ωB97M-V//ωB97X-D3(BJ) predicts that the gas-phase dissociative ionization e⁻ + MoF5(SH) → MoF4(SH) + F⁺ + 2 e⁻ (remark: not checked against measurements) has a thermochemical threshold energy at 0 K of 20.27 eV.
CCSD(T)//ωB97X-D3(BJ) gives the gas-phase dissociative ionization e⁻ + SiF3(OiPr) → SiF3⁺ + OiPr + 2 e⁻ (remark: not checked against measurements) a thermochemical threshold energy at 0 K of 14.66 eV.
B2GP-PLYP-D3(BJ)//ωB97X-D3(BJ) gives the gas-phase dissociative electron attachment e⁻ + CH2SiMe3 → CH3Si(CH)(CH3)2⁻ + H (parent molecule: trimethylsilylmethyl radical) (remark: not checked against measurements) a thermochemical threshold energy at 0 K of 3.50 eV.
PBE0-D3(BJ)//ωB97X-D3(BJ) predicts that gas-phase dissociative attachment (e + RhF2(OH) → OH⁻ + RhF2) (remark: not checked against measurements) has a thermochemical threshold energy at 0 K of 0.41 eV.
r2SCAN-D4//ωB97X-D3(BJ) predicts that the gas-phase dissociative ionization e⁻ + TeMe(SiH3) → TeMe⁺ + SiH3 + 2 e⁻ (remark: not checked against measurements) has a thermochemical threshold energy at 0 K of 10.78 eV.
B2GP-PLYP-D3(BJ)//ωB97X-D3(BJ) predicts that the gas-phase ion-pair formation e⁻ + MoO(Me-amd)2 → Mo(Me-amd)2⁺ + O⁻ + e⁻ (Me-amd: N,N'-dimethylacetamidinato) (remark: not checked against measurements) has a thermochemical threshold energy at 0 K of 11.24 eV.
r2SCAN-D4//ωB97X-D3(BJ) predicts that the gas-phase dissociative electron attachment e⁻ + TiCp(OMe)2 → Ti(OMe)2⁻ + Cp (remark: not checked against measurements) has a thermochemical threshold energy at 0 K of 3.65 eV.
r2SCAN-D4//ωB97X-D3(BJ) gives the dipolar dissociation (DD) channel e⁻ + WCl5(NH2) → Cl⁻ + [WCl4(NH2)]⁺ + e⁻ (gas phase) (remark: not checked against measurements) a thermochemical threshold energy at 0 K of 6.71 eV.
B2GP-PLYP-D3(BJ)//ωB97X-D3(BJ) predicts that the gas-phase electron-impact dissociative ionization Cu(N2) + e⁻ → Cu⁺ + N2 + 2e⁻ (remark: not checked against measurements) has a thermochemical threshold energy at 0 K of 7.84 eV.
PBE0-D3(BJ)//ωB97X-D3(BJ) gives the gas-phase dissociative electron attachment e⁻ + InMe3 → InMe2⁻ + CH3 (remark: not checked against measurements) a thermochemical threshold energy at 0 K of 1.44 eV.
PBE0-D3(BJ)//ωB97X-D3(BJ) predicts that the OH⁺ + Ru(OH)2 + 2e⁻ fragmentation channel of gas-phase Ru(OH)3 under electron impact (remark: not checked against measurements) has a thermochemical threshold energy at 0 K of 15.92 eV.
PBE0-D3(BJ)//ωB97X-D3(BJ) predicts that the gas-phase dissociative electron attachment e⁻ + GeOF2 → GeOF + F⁻ (remark: not checked against measurements) has a thermochemical threshold energy at 0 K of 1.12 eV.
CCSD(T)//ωB97X-D3(BJ) gives the gas-phase dissociative electron attachment e⁻ + SnMeBr → SnMe + Br⁻ (remark: not checked against measurements) a thermochemical threshold energy at 0 K of 0.15 eV.
ωB97M-V//ωB97X-D3(BJ) gives the gas-phase dissociative ionization e⁻ + Te(SiMe3)F → TeF + SiMe3⁺ + 2 e⁻ (remark: not checked against measurements) a thermochemical threshold energy at 0 K of 8.92 eV.
PBE0-D3(BJ)//ωB97X-D3(BJ) gives the gas-phase dissociative ionization e⁻ + GaF3(PMe3) → GaF2(PMe3) + F⁺ + 2 e⁻ (remark: not checked against measurements) a thermochemical threshold energy at 0 K of 22.92 eV.
PBE0-D3(BJ)//ωB97X-D3(BJ) predicts that the gas-phase dissociative electron attachment e⁻ + Si(iPr)F2 → Si(iPr)F + F⁻ (remark: not checked against measurements) has a thermochemical threshold energy at 0 K of 2.03 eV.